First-principles data

cubic In7Ni4Sn (P-43m, No. 215)
functional: MACE-MPA-0 (machine-learned potential)
ΔHf: -0.15 eV per atom